Pd(111) on baddeleyite-structured ZrO₂(001) was studied in r²SCAN+rVV10, where its interlayer distance at the interface equals 1.65 Å. Fm-3m Na2O(110) on P-43m Cu3NbS4(110) was studied in r²SCAN+rVV10 with HSE06 band edges, where its ΔE_v (film relative to the substrate) equals -0.406 eV and its ΔE_c (film relative to the substrate) equals 0.608 eV. Ir(001) on Li₂O(111) was studied in r²SCAN+rVV10 with HSE06 band edges, where its n-type SBH equals 4.05 eV. Within r²SCAN+rVV10 with HSE06 band edges, the orthorhombic SrSnO₃(101)/orthorhombic BiInO₃(110) interface, lattice match 3 is found to have a ΔE_v (film relative to the substrate) of -1.28 eV and a ΔE_c (film relative to the substrate) of -1.55 eV. monoclinic SrSiO₃(10-1) covered by rhombohedral BaGeF₆(11-20) was studied in r²SCAN+rVV10, where its work of separation W_sep equals 0.568 J/m2, its shortest interfacial contact distance equals 2.51 Å and its interface dipole potential step ΔV equals 0.00515 eV. cubic CdTe(110) covered by cubic HoRh(110) was studied in r²SCAN+rVV10, where its shortest interfacial contact distance equals 2.60 Å and its interface dipole potential step ΔV equals -0.376 eV. Within r²SCAN+rVV10 with HSE06 band edges, the cubic KCl(100)/tetragonal Ca₄As₂O(001) interface is found to have a ΔE_v (film relative to the substrate) of -4.38 eV and a ΔE_c (film relative to the substrate) of 0.353 eV. Within r²SCAN+rVV10, P-62m TaN(10-10) on P63/m Si3N4(10-10) (remark: this method failed a lab check: work of separation) is found to have a work of separation W_sep of 4.25 J/m2. Pnma Sb2Se3(101) on Cc Cu2SiSe3(010) was studied in r²SCAN+rVV10, where its work of separation W_sep equals 0.278 J/m2, its shortest interfacial contact distance equals 2.43 Å and its interface dipole potential step ΔV equals -0.388 eV. Within r²SCAN+rVV10 with HSE06 band edges, the rhombohedral KLaO₂(0001)/rhombohedral RbLaO₂(0001) interface is found to have a ΔE_v (film relative to the substrate) of -0.131 eV and a ΔE_c (film relative to the substrate) of 0.253 eV. Within r²SCAN+rVV10 with HSE06 band edges, the hexagonal ZnO(10-10)/trigonal Hf₂N₂S(0001) interface is found to have a ΔE_v (film relative to the substrate) of -1.64 eV and a ΔE_c (film relative to the substrate) of -0.872 eV. Within r²SCAN+rVV10, tetragonal FeF₂(101) covered by hexagonal Ti₃Al(10-10) (remark: this method failed a lab check: work of separation) is found to have a work of separation W_sep of 2.46 J/m2.